Ag5CuSn6 (R-3, #148) was studied in AM05 (remark: doubtful: it includes the strain energy of another functional's geometry), where its E_mix (ref. SnCu and SnAg, both P63/mmc) equals 8.953 meV per atom.